Simulation summary

Calculations on an In atom (bonded to 5 O; 3.03 Å from the defect) at an O vacancy (charge +2; the missing O was bonded to 3 In; nearest metals In at 2.5 Å, In at 2.6 Å, In at 3.0 Å, Zn at 3.2 Å and Zn at 3.4 Å) in amorphous In-Ga-Zn oxide (In:Ga:Zn = 3:1:2) with DFT (r2SCAN) (remark: not checked against measurements; a learned potential made the glass; without the cell's charged background, about 0.2 eV higher per unit of positive charge; with the core hole its sign may differ) yield an initial-state In 1s binding-energy shift (relative to its element's mean in the defect-free film) of -0.12 eV and an initial-state In 1s binding-energy shift (relative to the same atom without the defect) of 0.03 eV.
Calculations on AlAs (F-43m) with S replacing 1.56% of the As atoms (3.4×10²⁰ cm⁻³) (periodic dopants in the neutral charge state, lattice vectors of the r2SCAN-relaxed undoped host, spin-orbit effects omitted) with HSE06 on r²SCAN geometries (remark: not checked against measurements) yield a shift on doping of the lowest level into which the conduction band edge splits of -0.087 eV, a spectral weight of the lowest level into which the conduction band edge splits of 31 %, a shift on doping of the second-lowest level into which the conduction band edge splits of -0.026 eV and a spectral weight of the second-lowest level into which the conduction band edge splits of 66 %.
Calculations on an O atom (bonded to 2 Hf at 2.07 to 2.32 Å and 2 Zr at 2.10 to 2.28 Å; 2.5 Å from the defect's centre; 5.4 Å into the orthorhombic Hf0.5Zr0.5O2 from the interface) at an O vacancy (charge 0; 4.5 Å into the orthorhombic Hf0.5Zr0.5O2 from the interface) in a stack of o-Hf0.5Zr0.5O2(100) on a-SiO2 with HSE06 ΔSCF (remark: atoms' shifts narrowly missed their lab check; one small model of the interface; the alloy is an ordered stand-in) yield a core-level O 1s binding-energy shift (relative to the same atom without the defect) of 0.01 eV.
With r²SCAN+rVV10, we obtain for sphalerite-type Al0.75Sc0.25N with Ca and Si occupying 2.08% and 2.08% of the cation sublattice, respectively (fully relaxed, single Al34Sc12SiCaN48 SQS) a mean Bader charge of Al of 2.48 e, a mean Bader charge of Sc of 1.86 e, a mean Bader charge of Ca of 1.40 e, a mean Bader charge of Si of 3.12 e and a mean Bader charge of N of -2.32 e.
Calculations on titanium-site manganese in rutile TiO2 (charge 0, spin 3/2, about D2h symmetry, nucleus: Ti with 6 O at 1.93 to 1.99 Å, 2.93 Å from the atom with the most spin, mean of 2 alike) with r²SCAN on HSE06 geometries (remark: not checked against measurements) yield a quadrupole coupling eQVzz/h of ⁴⁷Ti of -20.3 MHz.
Calculations on Au on Si's site in 3C-SiC (F-43m) (3C polytype, charge -1, spin 1, about C3v symmetry, nucleus: C with 3 Si at 1.83 to 1.85 Å and 1 Au at 2.14 Å, 2.14 Å from the atom with the most spin, mean of 3 alike) with hybrid DFT (HSE06) (remark: the ground state is unsure) yield an isotropic ¹³C hyperfine coupling a of 19.0 MHz, an axial ¹³C hyperfine coupling b (A∥ = a + 2b) of 14.5 MHz, a net spin on the atom (in its Voronoi cell) of 0.327 electrons, a net s spin on the atom (in its PAW sphere) of 0.011 electrons and a net p spin on the atom (in its PAW sphere) of 0.174 electrons.
With PBEsol on r²SCAN geometries, we obtain for amorphous Cu50Ta50 with one Ta atom replaced by Hf (averaged over the different sites) (remark: not checked against measurements; a learned potential made the glass; only 1 site gave a value; sites were chosen for an easy hop of the host's atom) a binding energy to a neighbouring Ta vacancy (positive if they attract) of 0.69 eV and a barrier to hop into a neighbouring Ta vacancy of 0.12 eV.
Calculations on the reaction Si-Si + CH3OH → Si-OCH3 + H-Si of one molecule with one Si-Si bond in Si40C44H60 model of a-SiC:H at 42 at% H (representative site, bond length 2.47 Å, first shell of attacked Si: 3 C + 1 Si, first shell of leaving Si: 3 C + 1 Si at 94°, 119°, 126° to the bond) with r²SCAN+rVV10 (remark: not checked against measurements; the glass is a bond-switching model) yield an energy of the molecule beside the bond before it reacts (relative to the free gas and the empty glass) of 1.96 eV.
With PBEsol on r²SCAN geometries, we obtain for an interstitial magnesium atom in Ta2N (P-31m) (remark: not checked against measurements) a solution energy (against bulk Mg) of 8.07 eV.
Calculations on a Ga atom (bonded to 4 O; 3.28 Å from the defect) at an O vacancy holding one H (charge +1; as H on metal; the missing O was bonded to 1 In, 1 Ga and 1 Zn; nearest metals Ga at 1.9 Å, In at 2.2 Å, Zn at 2.2 Å, Ga at 3.4 Å and Ga at 3.6 Å) in amorphous phase of In-Ga-Zn-O with 1:4:1 cation stoichiometry with HSE06 on r²SCAN geometries (remark: such values missed their lab check; a learned potential made the glass) yield a quadrupole coupling C_Q of ⁷¹Ga of 18.0 MHz.
Calculations on an H atom (of a hydroxyl; nearest O at 0.971 and 2.38 Å; its O has Ga at 1.87 Å (which has 4 O), Ga at 2.03 Å (5 O)) at interstitial H (charge -1; as a hydroxyl; nearest metals Ga at 2.4 Å, Ga at 2.6 Å, Ga at 2.8 Å, Ga at 2.9 Å and Ga at 3.1 Å) in amorphous GaZnO_x (Ga/Zn = 2/1) with HSE06 on r²SCAN geometries (remark: such values missed their lab check, which had only other elements; a learned potential made the glass; metals trap two of the electrons) yield a quadrupole coupling C_Q of ²H of 0.281 MHz and a field-gradient asymmetry η of 0.06.
Calculations on tin-site mercury in rutile SnO2 (charge 0, spin 1, about D2h symmetry, nucleus: O with 2 Sn at 2.04 Å and 1 Hg at 2.13 Å, 2.13 Å from the atom with the most spin, mean of 2 alike) with PBEsol on HSE06 geometries yield an isotropic ¹⁷O hyperfine coupling a of -31.4 MHz, an axial ¹⁷O hyperfine coupling b (A∥ = a + 2b) of -15.0 MHz, a quadrupole coupling eQVzz/h of ¹⁷O of 8.24 MHz and a net spin on the atom (in its Voronoi cell) of 0.187 electrons.